At the r2SCAN level, monoclinic CoSc$_2$As (space group #11) shows a mean Bader basin volume (Sc) of 11.5 Å³, a mean Bader basin volume (Co) of 21.0 Å³ and a mean Bader basin volume (As) of 26.0 Å³. At the r2SCAN level, K2Cu4Am4S9 (space group C2/m) shows a mean Bader basin volume (K) of 20.9 Å³, a mean Bader basin volume (Cu) of 13.8 Å³, a mean Bader basin volume (Am) of 19.6 Å³ and a mean Bader basin volume (S) of 27.2 Å³. At the r2SCAN level, hexagonal RhSr$_3$N$_3$ (space group #176) shows a mean Bader basin volume (Sr) of 19.6 Å³, a mean Bader basin volume (Rh) of 20.6 Å³ and a mean Bader basin volume (N) of 18.5 Å³. According to r2SCAN+rVV10, monoclinic InAg$_3$Cl$_7$ (space group #8) has a mean Bader basin volume (Ag) of 20.0 Å³, a mean Bader basin volume (In) of 13.9 Å³ and a mean Bader basin volume (Cl) of 28.3 Å³.